{"compound": "CsAg2NbCl8 (cesium silver niobium chloride)", "space_group": "P-1", "method": "r2SCAN+rVV10 shifted to the HSE06 gap", "refractive index at 589 nm in a direction 39° from the b axis": 1.88, "refractive index at 589 nm in a direction 51° from the b axis": 2.08, "refractive index at 589 nm in a direction 24° from the a axis": 2.50}
{"compound": "KCr(SeO4)2", "space_group": "C2/m", "method": "r2SCAN shifted to the HSE06 gap", "long-wavelength index of refraction": 1.72, "electronic part of the relative permittivity (εel)": 2.96, "refractive index at 589 nm": 1.74, "optical birefringence (λ → ∞)": 0.025, "birefringence (λ = 589 nm)": 0.024, "νd": 44}
{"compound": "La2MnZnAs2O2", "space_group": "P-4m2", "method": "r2SCAN", "E_hull [meV/atom]": 0.0, "atomization energy per atom [eV atom⁻¹]": 5.14, "crystallographic density Dx [g cm⁻³]": 6.28}
{"compound": "Ca2Zr7O16 (calcium zirconium oxide)", "space_group": "R-3", "method": "r2SCAN", "Pugh's ductility index (B/G)": 2.00, "compressional wave velocity [km s⁻¹]": 7.68, "transverse wave speed cT [km s⁻¹]": 4.21, "vm [km s⁻¹]": 4.69, "Debye temperature [K]": 603, "amorphous limit of the lattice thermal conductivity [W/m·K]": 1.7}
{"compound": "ZnV3O(PO4)3", "space_group": "P21/m", "method": "HSE06", "theoretical Eg [eV]": 2.56}
{"compound": "Li2La3CmSb2O12", "space_group": "P1", "method": "r2SCAN", "M_tot [μB per formula unit]": 7, "μ_0M_s [T]": 0.32}
{"compound": "K2MgSiSe4", "space_group": "I-42m", "method": "r2SCAN+rVV10", "average electron effective mass [m_0]": 0.55}
{"compound": "Sr-Ag-In-Al compound Sr2Ag4In3Al", "space_group": "P-4m2", "method": "r2SCAN", "real part of the dielectric function at 633 nm": -15, "imaginary part of the relative permittivity at 633 nm": 10}
{"compound": "La-Zn-Ga compound La2ZnGa", "space_group": "P4/mmm", "method": "r2SCAN", "elastic constant C11 [GPa]": 97.2, "elastic constant C12 [GPa]": 19.1, "elastic constant C13 [GPa]": 38.1, "elastic constant C33 [GPa]": 73.5, "elastic constant C44 [GPa]": 32.5, "elastic constant C66 [GPa]": 14.7}
{"compound": "Fe-Ni-Zn compound FeNi4Zn5", "space_group": "P4/mmm", "method": "r2SCAN", "logarithmic derivative of the magnetic moment with respect to volume": 0.88, "inverse volume compressibility [GPa]": 159}
{"compound": "Zr-Ti-Co compound Zr2Ti2Co", "space_group": "C2/m", "method": "r2SCAN", "elastic constant C46 [GPa]": -3.2}
{"compound": "TaWIr2", "space_group": "Pmma", "method": "r2SCAN", "mean imaginary part of the interband dielectric function from 800 to 2500 nm": 25}